DFT results

SrMnN in #63 by r2SCAN meta-GGA -> net moment 0.00 μB/atom
ordered Co$_{2}$Ge$_{0.5}$Si$_{0.5}$ in #55 by DFT (PBEsol) -> net moment 0.25 μB/atom
Cu$_{2}$IrO$_{5}$ in #1 by r2SCAN meta-GGA -> net moment 0.11 μB/atom
CoGa$_{2}$Se$_{3}$ in #164 by r²SCAN+rVV10 -> net moment 0.00 μB/atom